Calculated properties

Task: estimate the HSE06 result for a regular C-C bond with added H and OH near the interface of SiO2 on the polar faces of 4H-SiC (model 4) (in the 4H-SiC, 1.1 Å away from interface 1 with SiO2, Si face (0001)) (remark: one site in one model; a lower structure may be missing; not checked against measurements).
Answer: binding energy (positive if bound) relative to a free H atom and a free OH radical (charge 0 before and after) 2.98 eV and binding energy (positive if bound) relative to a free H atom and a free OH radical (Fermi level at mid-gap of 4H-SiC) 2.98 eV